cubic diamond (C), N_C–Mg_C, charge 0, spin 1/2, about Cs symmetry, nucleus: C with 4 C at 1.52 to 1.55 Å, 2.29 Å from the atom with the most spin / DD-PBE0 on HSE06 geometries / ¹³C isotropic hyperfine parameter a_iso: 29.2 MHz / ¹³C anisotropic hyperfine parameter b (A∥ = a + 2b): 5.16 MHz / local spin population from Voronoi analysis: 0.039 electrons
4H-SiC, point defect Ca_Si, 4H polytype, charge 0, spin 1, on the quasi-cubic site of Si, about Cs symmetry, nucleus: C with 3 Si at 1.81 to 1.82 Å and 1 Ca at 2.23 Å, 3.72 Å from the atom with the most spin / DD-PBE0 on HSE06 geometries / ¹³C isotropic hyperfine parameter a_iso: 7.44 MHz / ¹³C anisotropic hyperfine parameter b (A∥ = a + 2b): 9.74 MHz / local spin population from Voronoi analysis: 0.195 electrons